Calculated properties

Q: What does HSE06 ΔSCF on r2SCAN+rVV10 geometries give for an F atom (bonded to Mo, and to Hf of the surface; accepting an H bond from O; F-Mo 2.01 Å, F-surface Hf 2.40 Å) of intact adsorbed MoF6 on hydroxylated ($\bar{1}$11) surface of monoclinic HfO$_2$ (2.3 terminal OH/nm², 2.3 bridging OH/nm², 2.3 H$_2$O/nm²) (coverage 0.76 per nm²) (remark: its lab check passed, but had no case like this; a bond of the surface opens)?
A: The F 1s BE (vs. E$_{vac}$ of the adsorbate-free surface, one-point calibration to experiment) is 690.08 eV.